Computed values

| crystal | space group | functional | result |
|---|---|---|---|
| V₃W₄Cr | P4/mmm | r²SCAN | electronic density of states N(E_F) with SO coupling 0.51 per eV per atom; atomization energy per atom with SOC 6.01 eV/atom |
| Sc₃Ir₇Si₄ | C2/m | r²SCAN | electronic density of states N(E_F) with SO coupling 0.31 per eV per atom; atomization energy per atom with SOC 6.41 eV/atom |
| CaIr₂Si₂ | P4/nmm | r²SCAN | electronic density of states N(E_F) with SO coupling 0.39 per eV per atom; atomization energy per atom with SOC 5.79 eV/atom |
| Nb₁₂InSb₃ | Pmmm | r²SCAN | electronic density of states N(E_F) with SO coupling 1.06 per eV per atom |
| Ir₂HfGa | I4/mmm | r²SCAN | electronic density of states N(E_F) with SO coupling 0.22 per eV per atom |
| K3AgTe4 | Immm | r2SCAN+rVV10 | electronic density of states N(E_F) with SO coupling 0.30 per eV per atom |
| AuAlTe | C2/m | r2SCAN+rVV10 | electronic density of states N(E_F) with SO coupling 0.09 per eV per atom |
| Mg₅AgAu₆ | Immm | r²SCAN | electronic density of states N(E_F) with SO coupling 0.27 per eV per atom |
| Eu₂FeSbO₆ | C2/m | r2SCAN+U | electronic density of states N(E_F) with SO coupling 0.99 per eV per atom |
| Ca2Pt4Ga3Bi | P-4m2 | r²SCAN | electronic density of states N(E_F) with SO coupling 0.40 per eV per atom |
| CuPtS₄ | C2/c | r2SCAN+rVV10 | electronic density of states N(E_F) with SO coupling 0.22 per eV per atom; atomization energy per atom with SOC 3.83 eV/atom |
| ZrTaCN | R3m | r²SCAN | electronic density of states N(E_F) with SO coupling 0.29 per eV per atom; atomization energy per atom with SOC 7.61 eV/atom |
| PtAgSb | F-43m | r²SCAN | electronic density of states N(E_F) with SO coupling 0.47 per eV per atom |
| Ni₂PtBi₆ | P-31m | r2SCAN+rVV10 | electronic density of states N(E_F) with SO coupling 0.36 per eV per atom |
| BaCa2Au9 | R-3m | r²SCAN | electronic density of states N(E_F) with SO coupling 0.38 per eV per atom |
| Li2MgHg3 | P4/mmm | r²SCAN | electronic density of states N(E_F) with SO coupling 0.28 per eV per atom |